1. organosilicate glass (SiCOH) with two methyl groups to three Si (modelled as Si27C18O45H54), reaction Si-O + HCl → Si-Cl + H-O of one molecule with one Si-O bond, lowest found in a search over such bonds: rev-vdW-DF2 on r2SCAN+rVV10 geometries (remark: barely checked against measurements; the glass is a bond-switching model; probably about 0.2 eV too low, to judge by coupled cluster on molecules) relative TS energy ΔETS (w.r.t. the gas-phase reactant and guest-free glass) 0.74 eV
2. methylated a-SiO2 slab modeling SiOCH, bearing 2.8 Si-CH3 groups and 1.4 OH groups per nm², reaction [C2H3O2]* + Ru(dmbd)(CO)3 → [C2H3O2]Ru(dmbd)(CO)2* + CO (Ru(dmbd)(CO)3 = tricarbonyl(2,3-dimethylbutadiene)ruthenium) at a full inhibitor layer of acetic acid (bound by AcOH + OH* → C2H3O2* + H2O; 0.7 per nm²), 1.45 nm² surface unit cell: rev-vdW-DF2//r2SCAN+rVV10 (remark: not checked against measurements; from a constrained structure, not a true saddle; one patch of a glass that a learned potential made; the slab may have a lower form) energy of the transition state with respect to the separated reactants 1.33 eV, activation energy from the adsorbed state 1.84 eV
3. β-Si3N4(0001) with surface group densities of 6.0 nm⁻² (OH) and 6.0 nm⁻² (NH), reaction N-H* + Hf(NMe2)4 → N-Hf(NMe2)3* + HNMe2 (Hf(NMe2)4 = tetrakis(dimethylamido)hafnium) at a full inhibitor layer of (dimethylamino)trimethylsilane (bound by SiMe3(NMe2) + H* → SiC3H9* + C2H7N; 2.0 per nm²), 1.50 nm² surface unit cell: ωB97M-V//r2SCAN+rVV10 (remark: not checked against measurements; from a constrained structure, not a true saddle; the slab has a lower form) energy of the transition state with respect to the separated reactants 4.90 eV, activation energy from the adsorbed state 5.50 eV, inhibitor-induced shift in transition-state energy (inhibited minus uninhibited surface, each at its best site) 5.30 eV
4. amorphous Al2O3 surface with an OH density of 7.2 nm⁻², reaction [C6H6N]* + WCl5 → Cl* + [C6H6N]WCl4 at a full inhibitor layer of aniline (bound by aniline + OH* → C6H6N* + H2O; 4.5 per nm²), less one molecule per cell,, 1.11 nm² surface unit cell: HSE06-D3(BJ)//r2SCAN+rVV10 (remark: not checked against measurements; its electronic state is in doubt; one patch of a glass that a learned potential made; the slab has a lower form) energy of the transition state with respect to the separated reactants -0.17 eV, activation energy from the adsorbed state 0.63 eV
5. clean Si(001)-(2×1) with one Sn atom in the nearest equivalent top-layer site not bonded to the reaction site, reaction AsH3(g) → AsH2* + H* (dissociative adsorption) at the two atoms of one dimer (bare Si and bare Si), surface cell area 2.36 nm²: RPBE//r2SCAN+rVV10 (remark: r2SCAN+rVV10 missed its lab check on barriers) ETS − E(separated reactants) 0.18 eV, reverse activation energy 1.98 eV
6. clean (0001) surface of ruthenium, reaction HfCpCl3 → C5H4Cl3Hf* + H* (by C-H scission; HfCpCl3 = trichloro(cyclopentadienyl)hafnium) at a full inhibitor layer of aniline (bound by aniline → C6H6N* + ½ H2; 1.9 per nm²), 1.57 nm² surface unit cell: optB88-vdW//r2SCAN+rVV10 (remark: not checked against measurements) energy of the transition state with respect to the separated reactants -0.91 eV, activation energy from the adsorbed state 1.26 eV, inhibitor-induced shift in transition-state energy (inhibited minus uninhibited surface, each at its best site) 0.81 eV, ΔEr for forming the adsorbed products from the non-interacting reactants -1.38 eV
7. clean (0001) surface of cobalt, reaction Ru(EtCp)2 → C14H17Ru* + H* (by C-H scission; Ru(EtCp)2 = bis(ethylcyclopentadienyl)ruthenium) at a full inhibitor layer of butanal (bound by butanal → C4H7O* + ½ H2; 6.1 per nm²), less one molecule per cell,, 1.47 nm² surface unit cell: rev-vdW-DF2//r2SCAN+rVV10 (remark: not checked against measurements; the reference layer relaxed to a lower form) energy of the transition state with respect to the separated reactants 1.19 eV, activation energy from the adsorbed state 1.60 eV, inhibitor-induced shift in transition-state energy (inhibited minus uninhibited surface, each at its best site) 1.57 eV, ΔEr for forming the adsorbed products from the non-interacting reactants 0.96 eV
8. FSG (SiOF) with 7 at.% F (modeled as Si36F8O68), reaction Si-F + HBr → Si-Br + HF of one molecule with one Si-F bond, at one 1.58 Å Si–F bond selected for a low transition-state energy, attacked Si coordinated by 1 F and 3 O, leaving F by 1 Si: PBE0-D3(BJ) on r2SCAN+rVV10 geometries (remark: barely checked against measurements; the glass is a bond-switching model; probably about 0.2 eV too low, to judge by coupled cluster on molecules) relative TS energy ΔETS (w.r.t. the gas-phase reactant and guest-free glass) 1.43 eV, Ea (from the molecule's lowest state next to the bond) 1.89 eV